First-principles data

formula; symmetry; method; K0 [GPa]; experiment
AgBi₅Te₂; R3̄m; r2SCAN+rVV10; 37; -
Ag₆PbBr₈; Fm3̄m; r2SCAN+rVV10; 41; -
Lu₂Sc₃Ge₃; P6₃/mcm; DFT (PBEsol); 85; -
GeTe; R3̄m; r2SCAN+rVV10; 28; GeTe (R3m): bulk modulus 49.9 GPa
Li₂NiO₃; C2/m; r2SCAN+U; 134; -
Hf2Ti4Os5Hg; P4/mmm; DFT (PBEsol); 204; -
Hf₃NbNi₂; Fd3̄m; r2SCAN meta-GGA; 153; -
RaSr₂PbTe₄; Cmmm; r2SCAN+rVV10; 37; -
Ni₁₁O₁₂; C2/m; r2SCAN+U; 195; -
KInSb4; Fdd2; r2SCAN meta-GGA; 27; -
ZnB2S4; I-4; r2SCAN meta-GGA; 88; -
SrNi₂Ge; R3̄m; r2SCAN meta-GGA; 81; -
Mn₂Fe₃Ni₃; R3m; r2SCAN meta-GGA; 159; -
Sc₆O₅N; C2/m; r2SCAN meta-GGA; 191; -
Be6BC2; Immm; r2SCAN meta-GGA; 183; -
CuAlSi₂As₄; P4̄2c; r2SCAN meta-GGA; 82; -
La₄HfTiNb₂O₆N₆; P1; r2SCAN meta-GGA; 170; -
Hf₄InGaC₂; P6̄m2; r2SCAN meta-GGA; 144; -
Ru4Pd2Ag7Zn2Ge3; P4/mmm; DFT (PBEsol); 159; -
Co₃Ni₂; R3̄m; r2SCAN meta-GGA; 218; -
Cu₃₇Ga₉Si₆; R3m; DFT (PBEsol); 153; -
NiHf₃Se₆; P6₃cm; r2SCAN+rVV10; 59; -
PdCrNbO₆; P4̄2₁m; r2SCAN meta-GGA; 226; -
Sb₂Se₂S; R3̄m; r2SCAN+rVV10; 36; -